Computed values

Formula & Case & Method & Remark & Quadrupole coupling C_Q of ¹⁷O [MHz] & Field-gradient asymmetry η \\
\hline
low-density amorphous InGaZnO$_4$ (5.53 g/cm³) & O atom (bonded to 2 Ga and 1 Zn; to 1 Ga and 3 Zn without the defect; 2.73 Å from the defect) at interstitial H (charge -1; as H on metal; nearest metals Ga at 1.5 Å, Ga at 2.5 Å, Ga at 2.6 Å, Zn at 3.2 Å and Ga at 3.4 Å) & DFT (r2SCAN) & such values missed their lab check; a learned potential made the glass; usually not the lowest form at this charge; includes a lasting rearrangement of the glass & 2.63 & 0.41 \\